{"compound": "SiC (silicon carbide)", "space_group": "F-43m", "system": "Ti_Si at the Si core of the Lomer edge dislocation, Burgers vector 1/2⟨110⟩, line along ⟨110⟩, glide plane (001), core structure: 5/7 ring, one defect per 12.3 Å of line", "method": "HSE06 on r²SCAN geometries", "remark": "the same calculation in r2SCAN missed its lab check in Si; the crystal between the cell's cores is strongly sheared", "Eb to the dislocation (Eb > 0 attractive), EF − E_VBM = 0.34 eV [eV]": 1.27, "Eb to the dislocation (Eb > 0 attractive), EF − E_VBM = 2.18 eV [eV]": 1.27}
{"compound": "InP (indium phosphide)", "space_group": "F-43m", "system": "Si dopant on the In sublattice at the P-core Lomer dislocation (pure edge), Burgers vector 1/2⟨110⟩, line along ⟨110⟩, glide plane (001), core structure: 5/7 ring, one defect per 16.7 Å of line", "method": "HSE06 on r²SCAN geometries", "remark": "the same calculation in r2SCAN missed its lab check in Si; includes the potential of a charged line, which depends on the cell; the crystal between the cell's cores is strongly sheared", "segregation energy to the dislocation for charge state +1, sign chosen so that positive means attraction [eV]": 0.84}